First-principles data

bare tungsten(110), MoCl5 adsorbed on a full inhibitor layer of pyridine (bound by pyridine → C5H4N* + ½ H2; 4.7 per nm²), 1.48 nm² of surface per supercell
functional: r2SCAN+rVV10
remark: the adsorbed precursor is ionized, so this holds only at about one per cell
minimum interatomic distance between Cl of the adsorbed molecule and H of the inhibitor layer: 2.54 angstrom
Δz of the precursor's Mo from the undisturbed layer's top heavy atom, positive above it: 2.8 angstrom
sum of the Bader net atomic charges over the adsorbed molecule: -0.89 e

bare copper(111), Si2Cl6 adsorbed on a full inhibitor layer of butanethiol (bound by BuSH → C4H9S* + ½ H2; 6.1 per nm²), less one molecule per cell,, 1.48 nm² of surface per supercell
functional: r2SCAN+rVV10
minimum interatomic distance between Cl of the adsorbed molecule and H of the inhibitor layer: 2.92 angstrom
Δz of the precursor's Si from the undisturbed layer's top heavy atom, positive above it: 3.0 angstrom
sum of the Bader net atomic charges over the adsorbed molecule: 0.01 e